Simulation summary

crystal, system, functional, remark, result
bare W(110) surface, "MoOCl4 adsorbed on a full inhibitor layer of bis(dimethylamino)dimethylsilane (bound by SiMe2(NMe2)2 → SiC4H12N* + C2H6N*; 1.3 per nm²), less one molecule per cell,, 1.48 nm² surface unit cell", transition-state theory on r2SCAN+rVV10, not checked against measurements; with estimated vibrations, "Arrhenius activation energy for molecular desorption (400 °C) 5.94 eV; log10 of the frequency factor for molecular desorption in s⁻¹ at 400 °C 18.0; lg(k_des/s⁻¹), molecular desorption, T = 250 °C -39.3; lg(k_des/s⁻¹), molecular desorption, T = 400 °C -26.5; lg(k_des/s⁻¹), molecular desorption, T = 550 °C -18.4"
(3 NH2 + 1 NH3) per 4 top Al atoms on AlN(0001), "Mo(C6H6)2 adsorbed, 1.00 nm² surface unit cell", transition-state theory on optB88-vdW//r2SCAN+rVV10, not checked against measurements; a structure isn't fully relaxed; the polar slab has an unscreened field, "Arrhenius activation energy for molecular desorption (250 °C) 0.59 eV; lg(k_des/s⁻¹), molecular desorption, T = 150 °C 9.0; lg(k_des/s⁻¹), molecular desorption, T = 250 °C 10.4; lg(k_des/s⁻¹), molecular desorption, T = 350 °C 11.3; lg(k_des/s⁻¹), molecular desorption, T = 450 °C 11.9"
amorphous SiO2 with 4.1 OH per nm², "(ethylcyclopentadienyl)(pyrrolyl)ruthenium adsorbed, 1.45 nm² cell", transition-state theory on r2SCAN+rVV10, not checked against measurements; one patch of a glass that a learned potential made; the slab has a lower form, "Arrhenius activation energy for molecular desorption (250 °C) 1.40 eV; log10 of the frequency factor for molecular desorption in s⁻¹ at 250 °C 18.8; lg(k_des/s⁻¹), molecular desorption, T = 150 °C 2.0; lg(k_des/s⁻¹), molecular desorption, T = 250 °C 5.2; lg(k_des/s⁻¹), molecular desorption, T = 350 °C 7.4; lg(k_des/s⁻¹), molecular desorption, T = 450 °C 8.9"
bare TiN(100) surface, "MoCl5 adsorbed on a full inhibitor layer of butanal (bound by butanal → C4H7O* + ½ H2; 5.6 per nm²), 1.78 nm² surface unit cell", transition-state theory on rev-vdW-DF2//r2SCAN+rVV10, "not checked against measurements; each molecule is taken to wait as the bound ion; the adsorbed precursor is ionized, so this holds only at about one per cell; with estimated vibrations", "Arrhenius activation energy for molecular desorption (400 °C) 0.91 eV; lg(k_des/s⁻¹), molecular desorption, T = 250 °C 8.0; lg(k_des/s⁻¹), molecular desorption, T = 400 °C 10.0; lg(k_des/s⁻¹), molecular desorption, T = 550 °C 11.2"
a-TiO2 with a surface OH coverage of 4.1 per nm², "Hf(NO3)4 adsorbed, 1.46 nm² surface unit cell", transition-state theory on HSE06-D3(BJ)//r2SCAN+rVV10, not checked against measurements; one patch of a glass that a learned potential made, "Arrhenius activation energy for molecular desorption (250 °C) 1.60 eV; lg(k_des/s⁻¹), molecular desorption, T = 150 °C 1.0; lg(k_des/s⁻¹), molecular desorption, T = 250 °C 4.6; lg(k_des/s⁻¹), molecular desorption, T = 350 °C 7.1; lg(k_des/s⁻¹), molecular desorption, T = 450 °C 8.8"
β-Si3N4(0001) with surface group densities of 6.0 nm⁻² (OH) and 6.0 nm⁻² (NH), "tricarbonyl(2,3-dimethylbutadiene)ruthenium adsorbed, 1.50 nm² surface unit cell", transition-state theory on r2SCAN+rVV10, not checked against measurements; the slab has a lower form, "Arrhenius activation energy for molecular desorption (250 °C) 0.58 eV; log10 of the frequency factor for molecular desorption in s⁻¹ at 250 °C 18.3; lg(k_des/s⁻¹), molecular desorption, T = 150 °C 11.4; lg(k_des/s⁻¹), molecular desorption, T = 250 °C 12.7"
unpassivated a-HfO2 slab without adsorbates, "MoO2Cl2 adsorbed on a full inhibitor layer of butanethiol (bound by BuSH → C4H9S* + H*; 0.8 per nm²), 1.19 nm² surface unit cell", transition-state theory on optB88-vdW//r2SCAN+rVV10, not checked against measurements; one patch of a glass that a learned potential made; with estimated vibrations, "Arrhenius activation energy for molecular desorption (400 °C) 2.20 eV; lg(k_des/s⁻¹), molecular desorption, T = 250 °C -2.6; lg(k_des/s⁻¹), molecular desorption, T = 400 °C 2.2; lg(k_des/s⁻¹), molecular desorption, T = 550 °C 5.1"
"a-Si2N2O surface with 1.7 NH2 nm⁻², 3.4 OH nm⁻² and 3.4 NH nm⁻²", "GeH4 adsorbed, 1.18 nm² surface unit cell", transition-state theory on r2SCAN+rVV10, not checked against measurements; one patch of a glass that a learned potential made; the slab has a lower form, "Arrhenius activation energy for molecular desorption (250 °C) 0.18 eV; log10 of the frequency factor for molecular desorption in s⁻¹ at 250 °C 14.2; lg(k_des/s⁻¹), molecular desorption, T = 150 °C 12.1; lg(k_des/s⁻¹), molecular desorption, T = 250 °C 12.5; lg(k_des/s⁻¹), molecular desorption, T = 350 °C 12.8; lg(k_des/s⁻¹), molecular desorption, T = 450 °C 12.9"
bare Cu(111) surface, "RuO4 adsorbed on a full inhibitor layer of iodoethane (bound by EtI → C2H5* + I*; 2.7 per nm²), less one molecule per cell,, 1.48 nm² surface unit cell", transition-state theory on optB88-vdW//r2SCAN+rVV10, not checked against measurements; with estimated vibrations, "Arrhenius activation energy for molecular desorption (250 °C) 2.88 eV; lg(k_des/s⁻¹), molecular desorption, T = 150 °C -17.3; lg(k_des/s⁻¹), molecular desorption, T = 250 °C -10.8; lg(k_des/s⁻¹), molecular desorption, T = 350 °C -6.3"
bare C54 TiSi2(001) surface, "MoO2Cl2 adsorbed on a full inhibitor layer of (dimethylamino)trimethylsilane (bound by SiMe3(NMe2) → SiC3H9* + C2H6N*; 1.3 per nm²), 1.57 nm² surface unit cell", transition-state theory on rev-vdW-DF2//r2SCAN+rVV10, not checked against measurements; the slab has a lower form; with estimated vibrations, "Arrhenius activation energy for molecular desorption (400 °C) 4.46 eV; lg(k_des/s⁻¹), molecular desorption, T = 250 °C -23.7; lg(k_des/s⁻¹), molecular desorption, T = 400 °C -14.1; lg(k_des/s⁻¹), molecular desorption, T = 550 °C -8.1"
bare Ru(0001) surface, "bis(ethylcyclopentadienyl)ruthenium adsorbed on a full inhibitor layer of acetylacetone (enol) (bound by Hacac → C5H7O2* + ½ H2; 2.5 per nm²), less one molecule per cell,, 1.57 nm² surface unit cell", transition-state theory on rev-vdW-DF2//r2SCAN+rVV10, not checked against measurements; with estimated vibrations, "Arrhenius activation energy for molecular desorption (250 °C) 0.81 eV; lg(k_des/s⁻¹), molecular desorption, T = 150 °C 8.6; lg(k_des/s⁻¹), molecular desorption, T = 250 °C 10.4; lg(k_des/s⁻¹), molecular desorption, T = 350 °C 11.7"
a-Al2O3 with a surface OH coverage of 7.2 per nm², "(1-ethyl-1,4-cyclohexadiene)(ethylbenzene)ruthenium adsorbed, 1.11 nm² surface unit cell", transition-state theory on ωB97M-V//r2SCAN+rVV10, not checked against measurements; one patch of a glass that a learned potential made; the slab has a lower form, "Arrhenius activation energy for molecular desorption (250 °C) 1.22 eV; lg(k_des/s⁻¹), molecular desorption, T = 150 °C 4.0; lg(k_des/s⁻¹), molecular desorption, T = 250 °C 6.8; lg(k_des/s⁻¹), molecular desorption, T = 350 °C 8.7; lg(k_des/s⁻¹), molecular desorption, T = 450 °C 10.0"